DFT results

We ran LAK ΔSCF on r²SCAN geometries on a metal with a share of the trapped electrons at interstitial H (charge -1; with two electrons trapped on metals) in amorphous ternary oxide containing indium and zinc in a mole ratio of 1 to 2 (remark: not checked against measurements; a learned potential made the glass; without the cell's charged background, about 0.2 eV higher per unit of positive charge; most sites may ionize in a larger cell; some sites include a lasting rearrangement of the glass; most sites are probably less stable than at charge +1) and found that its core-level In 3d binding-energy shift (relative to its element's mean in the defect-free film, mean over 9 sites where that is In) is -0.21 eV, its core-level In 3d binding-energy shift (relative to its element's mean in the defect-free film, lowest of 9 sites where that is In) is -0.59 eV and its core-level In 3d binding-energy shift (relative to its element's mean in the defect-free film, highest of 9 sites where that is In) is 0.30 eV.
When an In atom (neighbours O at 2.01, 2.14, 2.20 and 2.22 Å; H at 1.85 Å; nearest metal Ga at 2.86 Å; 1.85 Å from the defect) at an O vacancy holding one H (charge +1; as H on metal; the missing O was bonded to 3 In and 1 Ga; nearest metals In at 1.9 Å, In at 2.2 Å, In at 2.6 Å, Ga at 2.7 Å and In at 3.8 Å) in non-crystalline In–Ga–Zn oxide with [In]:[Ga]:[Zn] = 3:2:1 is calculated with r²SCAN ΔSCF (remark: not checked against measurements; a learned potential made the glass; without the cell's charged background, about 0.2 eV higher per unit of positive charge), the core-level In 3d binding-energy shift (relative to its element's mean in the defect-free film) is 0.15 eV.
When an In atom (neighbours O at 2.14, 2.17, 2.17, 2.22 and 2.52 Å; H at 1.83 Å; nearest metal Zn at 2.99 Å; 1.83 Å from the defect) at an O vacancy holding one H (charge -1; as H on metal; the missing O was bonded to 3 In; nearest metals In at 2.0 Å, In at 2.2 Å, In at 2.3 Å, Ga at 3.2 Å and Zn at 3.6 Å) in a-InGaZnO4 (low density, 4.75 g/cc) is calculated with LAK ΔSCF on r²SCAN geometries (remark: not checked against measurements; a learned potential made the glass; it may ionize in a larger cell; metals trap two of the electrons, and in HSE06 such forms are almost never as stable as charge +1; without the cell's charged background, about 0.2 eV higher per unit of positive charge), the core-level In 3d binding-energy shift (relative to its element's mean in the defect-free film) is 0.12 eV.
We ran LAK ΔSCF on r²SCAN geometries on an In atom (with a share of the trapped electrons; neighbours O at 2.13, 2.14 and 2.19 Å; nearest metal In at 3.00 Å; 2.39 Å from the defect) at interstitial H (charge -1; as a hydroxyl; nearest metals In at 2.4 Å, In at 2.5 Å, In at 2.6 Å, In at 2.7 Å and In at 2.9 Å) in amorphous In-Ga-Zn oxide (In:Ga:Zn = 10:1:1) (remark: not checked against measurements; a learned potential made the glass; the structure isn't a minimum in HSE06; it may ionize in a larger cell; metals trap two of the electrons, and in HSE06 such forms are almost never as stable as charge +1; includes a lasting rearrangement of the glass; without the cell's charged background, about 0.2 eV higher per unit of positive charge) and found that its core-level In 3d binding-energy shift (relative to its element's mean in the defect-free film) is -0.24 eV.
We ran r²SCAN ΔSCF on a metal with a share of the trapped electrons at an O vacancy holding one H (charge -1; with two electrons trapped on metals) in non-crystalline In–Ga–Zn oxide with [In]:[Ga]:[Zn] = 4:2:3 (remark: not checked against measurements; a learned potential made the glass; without the cell's charged background, about 0.2 eV higher per unit of positive charge; most sites may ionize in a larger cell; some sites include a lasting rearrangement of the glass; most sites are probably less stable than at charge +1) and found that its core-level In 3d binding-energy shift (relative to its element's mean in the defect-free film, mean over 18 sites where that is In) is -0.40 eV, its core-level In 3d binding-energy shift (relative to its element's mean in the defect-free film, lowest of 18 sites where that is In) is -0.99 eV, its core-level In 3d binding-energy shift (relative to its element's mean in the defect-free film, highest of 18 sites where that is In) is 0.17 eV, its core-level In 3d binding-energy shift (relative to its element's mean in the defect-free film, mean over the 6 sites where it's bonded to 3 O) is -0.49 eV, its core-level In 3d binding-energy shift (relative to its element's mean in the defect-free film, mean over the 3 sites where it's bonded to 3 O and 1 H) is -0.14 eV and its core-level In 3d binding-energy shift (relative to its element's mean in the defect-free film, mean over the 7 sites where it's bonded to 4 O) is -0.36 eV.
When Sb on In's site in bixbyite In2O3 [Ia-3] (charge +2, on the In site with 6 O at 2.18 Å, atom: In with 6 O at 2.10 to 2.33 Å, 3.4 Å from the defect) is calculated with HSE06 ΔSCF on r²SCAN geometries (remark: such values missed their lab check, which had only other elements), the core-level In 3d binding-energy shift (relative to the same site in the perfect crystal) is 0.88 eV and the core-level In 3d binding-energy shift (relative to the mean over In's sites in the perfect crystal) is 0.89 eV.
We ran LAK ΔSCF on r²SCAN geometries on an In atom (neighbours O at 2.11, 2.11, 2.13, 2.14, 2.33 and 2.45 Å; nearest metal Ga at 3.01 Å) in non-crystalline In–Ga–Zn oxide with [In]:[Ga]:[Zn] = 2:2:1 (melt-quench model no. 4, without defects) (remark: not checked against measurements; a learned potential made the glass) and found that its core-level In 3d binding-energy shift (relative to its element's mean in the defect-free film) is 0.00 eV.
When an In atom (neighbours O at 2.01, 2.06, 2.12, 2.25 and 2.29 Å; nearest metal Zn at 3.02 Å; 2.56 Å from the defect) at interstitial H (charge +1; as a hydroxyl; nearest metals Zn at 2.3 Å, In at 2.6 Å, In at 2.7 Å, In at 2.8 Å and In at 2.8 Å) in amorphous ternary oxide containing indium and zinc in a mole ratio of 2 to 1 is calculated with HSE06 ΔSCF on r²SCAN geometries (remark: not checked against measurements; a learned potential made the glass; without the cell's charged background, about 0.2 eV higher per unit of positive charge), the core-level In 3d binding-energy shift (relative to its element's mean in the defect-free film) is 0.02 eV.
We ran r²SCAN ΔSCF on an In atom (neighbours O at 2.09, 2.18, 2.27, 2.28 and 2.40 Å; H at 1.78 Å; nearest metal Zn at 2.92 Å; 1.78 Å from the defect) at interstitial H (charge -1; as H on metal; nearest metals In at 1.8 Å, Zn at 1.9 Å, In at 2.7 Å, Zn at 2.8 Å and Zn at 3.6 Å) in non-crystalline In–Ga–Zn oxide with [In]:[Ga]:[Zn] = 5:1:3 (remark: not checked against measurements; a learned potential made the glass; usually not the lowest form at this charge; without the cell's charged background, about 0.2 eV higher per unit of positive charge) and found that its core-level In 3d binding-energy shift (relative to its element's mean in the defect-free film) is -0.49 eV.
When an In atom (with a share of the trapped electrons; neighbours O at 2.21, 2.28, 2.32 and 2.48 Å; nearest metal Ga at 2.95 Å; 1.77 Å from the defect) at an O vacancy (charge 0; the missing O was bonded to 2 In and 2 Ga; nearest metals Ga at 1.8 Å, In at 1.8 Å, Ga at 2.2 Å, In at 2.8 Å and Ga at 3.5 Å) in amorphous ternary oxide containing indium and gallium in a mole ratio of 1 to 2 is calculated with LAK ΔSCF on r²SCAN geometries (remark: not checked against measurements; a learned potential made the glass; includes a lasting rearrangement of the glass), the core-level In 3d binding-energy shift (relative to its element's mean in the defect-free film) is -0.71 eV.
We ran r²SCAN ΔSCF on an In atom (neighbours O at 2.08, 2.13, 2.27, 2.29 and 2.32 Å; H at 1.95 Å; nearest metal Zn at 3.18 Å; 1.95 Å from the defect) at an O vacancy holding one H (charge +1; as H on metal; the missing O was bonded to 4 In; nearest metals In at 2.1 Å, In at 2.3 Å, In at 2.3 Å, In at 2.5 Å and Ga at 3.5 Å) in non-crystalline In–Ga–Zn oxide with [In]:[Ga]:[Zn] = 3:1:2 (remark: not checked against measurements; a learned potential made the glass; without the cell's charged background, about 0.2 eV higher per unit of positive charge) and found that its core-level In 3d binding-energy shift (relative to its element's mean in the defect-free film) is 0.27 eV.
We ran HSE06 ΔSCF on r²SCAN geometries on an In atom (neighbours O at 2.10, 2.16, 2.20, 2.22 and 2.57 Å; H at 1.91 Å; nearest metal In at 3.22 Å; 1.91 Å from the defect) at an O vacancy holding one H (charge +1; as H on metal; the missing O was bonded to 4 In; nearest metals In at 2.2 Å, In at 2.3 Å, In at 2.4 Å, In at 2.5 Å and In at 3.7 Å) in amorphous In-Ga oxide (In:Ga = 1:1) (remark: not checked against measurements; a learned potential made the glass; without the cell's charged background, about 0.2 eV higher per unit of positive charge) and found that its core-level In 3d binding-energy shift (relative to its element's mean in the defect-free film) is 0.07 eV.
When an In atom (neighbours O at 2.09, 2.12, 2.21 and 2.23 Å; H at 1.74 Å; nearest metal Zn at 3.28 Å; 1.74 Å from the defect) at interstitial H (charge -1; as H on metal; nearest metals In at 1.7 Å, Zn at 2.3 Å, Ga at 3.0 Å, In at 3.4 Å and In at 3.4 Å) in non-crystalline In–Ga–Zn oxide with [In]:[Ga]:[Zn] = 2:1:1 is calculated with HSE06 ΔSCF on r²SCAN geometries (remark: not checked against measurements; a learned potential made the glass; usually not the lowest form at this charge; without the cell's charged background, about 0.2 eV higher per unit of positive charge), the core-level In 3d binding-energy shift (relative to its element's mean in the defect-free film) is -0.57 eV.
We ran LAK ΔSCF on r²SCAN geometries on an In atom (with a share of the trapped electrons; neighbours O at 2.23, 2.31, 2.33, 2.33 and 2.41 Å; nearest metal In at 2.94 Å; 1.62 Å from the defect) at an O vacancy (charge 0; the missing O was bonded to 2 In and 1 Ga; nearest metals In at 1.6 Å, In at 1.8 Å, Ga at 2.8 Å, In at 3.2 Å and In at 3.9 Å) in non-crystalline In–Ga–Zn oxide with [In]:[Ga]:[Zn] = 4:1:1 (remark: not checked against measurements; a learned potential made the glass; includes a lasting rearrangement of the glass) and found that its core-level In 3d binding-energy shift (relative to its element's mean in the defect-free film) is 0.02 eV.
We ran r²SCAN ΔSCF on an In atom (with a share of the trapped electrons; neighbours O at 2.16, 2.21 and 2.26 Å; nearest metal Zn at 2.74 Å; 2.02 Å from the defect) at an O vacancy (charge 0; the missing O was bonded to 3 In and 1 Zn; nearest metals Zn at 1.8 Å, In at 2.0 Å, In at 2.5 Å, In at 2.7 Å and Zn at 2.8 Å) in amorphous In-Zn oxide (In:Zn = 1:1) (remark: not checked against measurements; a learned potential made the glass) and found that its core-level In 3d binding-energy shift (relative to its element's mean in the defect-free film) is -0.35 eV.
We ran LAK ΔSCF on r²SCAN geometries on an In atom (neighbours O at 2.12, 2.14, 2.15, 2.21, 2.22 and 2.35 Å; nearest metal Ga at 2.90 Å) in non-crystalline In–Ga–Zn oxide with [In]:[Ga]:[Zn] = 3:1:1 (melt-quench model no. 1, without defects) (remark: not checked against measurements; a learned potential made the glass) and found that its core-level In 3d binding-energy shift (relative to its element's mean in the defect-free film) is 0.15 eV.